Compound	Symmetry	Case	observed	Functional	Remark	Result
Co₃PdPt₃	R3	-	-	EAM (force field)	-	C44 57.58 GPa
Ag₅PBr₂	R3̄m	-	-	MACE-MPA-0 (machine-learned potential)	-	C44 8.80 GPa
GeSSe	P3m1	-	-	optB88-vdW	-	C44 9.08 GPa; polycrystalline Poisson's ratio ν (Hill average) 0.278
B₃PAsSb	P3m1	-	-	PET-MAD-S 1.6 (machine-learned potential)	-	C44 97.64 GPa; polycrystalline Poisson's ratio ν (Hill average) 0.180; Vickers hardness predicted by an empirical model 16.51 GPa; longitudinal wave velocity of the polycrystalline aggregate 7.491 km/s; S-wave velocity of the polycrystalline material 4.678 km/s; Debye temperature (elastic) 630.6 K
CaInAs	P3m1	-	-	SevenNet-0+D3(BJ) (machine-learned potential)	-	C44 22.36 GPa
ordered HgS₀.₆Te₀.₄	R3m	-	-	Stillinger-Weber (force field)	-	C44 17.04 GPa; polycrystalline Poisson's ratio ν (Hill average) 0.358; longitudinal wave velocity of the polycrystalline aggregate 3.068 km/s; S-wave velocity of the polycrystalline material 1.442 km/s; Debye temperature (elastic) 158.9 K
YSc₂Al₂P₅	R3m	-	-	MACE-MPA-0 (machine-learned potential)	-	C44 44.71 GPa; polycrystalline Poisson's ratio ν (Hill average) 0.277; longitudinal wave velocity of the polycrystalline aggregate 6.766 km/s; S-wave velocity of the polycrystalline material 3.759 km/s; Debye temperature (elastic) 472.1 K
ordered CuCl₀.₅I₀.₅	P3m1	-	-	SevenNet-0 (machine-learned potential)	-	C44 8.42 GPa
MgCuO₃	R3̄	-	-	SevenNet-0 (machine-learned potential)	-	C44 48.37 GPa; polycrystalline Poisson's ratio ν (Hill average) 0.343; longitudinal wave velocity of the polycrystalline aggregate 6.657 km/s; S-wave velocity of the polycrystalline material 3.255 km/s; Debye temperature (elastic) 505.3 K
HfTaAlC	P-3m1	-	-	PET-OMat-S (machine-learned potential)	-	C44 112.6 GPa
ordered Sc₀.₇₅Ga₀.₂₅N	P4/mmm	in the Sc₃InN₄ lattice	-	SevenNet-0 (machine-learned potential)	-	C44 120.9 GPa; polycrystalline Poisson's ratio ν (Hill average) 0.243; longitudinal wave velocity of the polycrystalline aggregate 8.046 km/s; S-wave velocity of the polycrystalline material 4.685 km/s; Debye temperature (elastic) 679.2 K
Cu₃AsS₃	R3c	-	-	PET-MAD-S 1.6 (machine-learned potential)	-	C44 18.85 GPa
ordered Cs₀.₅Na₀.₅PbBr₃	P4/mmm	-	-	PET-OMat-S+D3(BJ) (machine-learned potential)	-	C44 4.28 GPa; polycrystalline Poisson's ratio ν (Hill average) 0.306; longitudinal wave velocity of the polycrystalline aggregate 2.725 km/s; S-wave velocity of the polycrystalline material 1.441 km/s; Debye temperature (elastic) 137.6 K
CSi₇	P4̄m2	-	-	PBEsol	doubtful	C44 80.46 GPa; polycrystalline Poisson's ratio ν (Hill average) 0.247; Vickers hardness predicted by an empirical model 9.745 GPa; longitudinal wave velocity of the polycrystalline aggregate 8.793 km/s; S-wave velocity of the polycrystalline material 5.094 km/s; Debye temperature (elastic) 649.4 K
In4Al3P7	R3m	-	-	GFN1-xTB (tight binding)	-	C44 25.43 GPa; polycrystalline Poisson's ratio ν (Hill average) 0.319; Vickers hardness predicted by an empirical model 4.269 GPa; longitudinal wave velocity of the polycrystalline aggregate 5.354 km/s; S-wave velocity of the polycrystalline material 2.760 km/s; Debye temperature (elastic) 318.1 K
copper aluminium ditelluride	P3m1	-	CuAlTe2 (chalcopyrite, I-42d): Debye temperature = 303 K	PET-MAD-S 1.6+D3(BJ) (machine-learned potential)	-	C44 15.73 GPa; polycrystalline Poisson's ratio ν (Hill average) 0.324; longitudinal wave velocity of the polycrystalline aggregate 3.909 km/s; S-wave velocity of the polycrystalline material 1.995 km/s; Debye temperature (elastic) 221.6 K